Simulation summary

r2SCAN+rVV10 run on monoclinic silver bismuth diselenide (space group P21/m) finished: shear modulus = 12 GPa, Young's modulus of elasticity = 32 GPa
r2SCAN+rVV10 run on tetragonal CsInSnTe4 (space group I-4) finished: shear modulus = 3.6 GPa, Young's modulus of elasticity = 9.9 GPa
DFT-r2SCAN run on tetragonal Co5Ni (space group P4/mmm) finished: shear modulus = 77 GPa, Young's modulus of elasticity = 205 GPa
DFT-r2SCAN run on cubic Li2EuSn (space group Fm-3m) finished: shear modulus = 28 GPa, Young's modulus of elasticity = 67 GPa
DFT-r2SCAN run on tetragonal Na2HgO2 (space group I4/mmm) finished: shear modulus = 25 GPa, Young's modulus of elasticity = 63 GPa
r2SCAN+rVV10 run on Tl2Ag2TeS (space group Pm) finished: shear modulus = 8 GPa, Young's modulus of elasticity = 22 GPa
DFT-r2SCAN run on monoclinic FeRuTe4 (space group P2/m) finished: shear modulus = 76.8 GPa, Young's modulus of elasticity = 185 GPa
DFT-r2SCAN run on monoclinic CoFeO2(OH)2 (space group Pm) finished: shear modulus = 99 GPa, Young's modulus of elasticity = 245 GPa